Simulation summary

r2SCAN+rVV10 gives LaSnF7 (Pmmn) a density of 5.26 g cm⁻³, a formation energy with respect to competing phases of 45 meV per atom and an E_coh of 5.04 eV atom⁻¹.
r2SCAN+U predicts that F4MnOSr (P21/m) has a density of 4.56 g cm⁻³ and a formation energy with respect to competing phases of 77 meV per atom.
r2SCAN+D4 predicts that Br2FSb (P21) has a density of 4.37 g cm⁻³ and a formation energy with respect to competing phases of 31 meV per atom.
DFT-r2SCAN gives CsN2V (Cmce) a density of 4.28 g cm⁻³ and an E_coh of 4.67 eV atom⁻¹.
DFT-r2SCAN gives In4Ir (I4/mmm) a density of 8.82 g cm⁻³, an E_coh of 3.49 eV atom⁻¹ and a DOS at the Fermi level of 0.62 per eV per atom.
DFT-r2SCAN predicts that I6K2SbTl (R3) has a density of 4.10 g cm⁻³ and an E_coh of 2.36 eV atom⁻¹.
DFT-r2SCAN gives LiYO2 (R-3m) a density of 4.35 g cm⁻³, a formation energy with respect to competing phases of 106 meV per atom and an E_coh of 5.91 eV atom⁻¹. In the lab, LiYO2 (phase not stated) shows a density of 4.12 g/cm³.
DFT-PBE predicts that Cs2HfSe3 (C2/m) has a density of 4.36 g cm⁻³, a formation energy with respect to competing phases of 52 meV per atom and an E_coh of 3.96 eV atom⁻¹.
DFT-r2SCAN predicts that S3SnZr (Pnma) has a density of 4.07 g cm⁻³ and an E_coh of 4.85 eV atom⁻¹. Measurements on it find a density of 4.302 g/cm³ (orthorhombic, calculated from X-ray cell).
r2SCAN+rVV10 gives Cl4KMo (P-1) a density of 3.15 g cm⁻³, a formation energy with respect to competing phases of 19 meV per atom and an E_coh of 3.65 eV atom⁻¹.
DFT-r2SCAN predicts that Cr2O12Sr3W2 (R3m) has a density of 6.60 g cm⁻³, a formation energy with respect to competing phases of 29 meV per atom and an E_coh of 6.06 eV atom⁻¹.
DFT-r2SCAN predicts that Cs3Sn3SrTl (Cmc21) has a density of 4.62 g cm⁻³ and an E_coh of 2.38 eV atom⁻¹.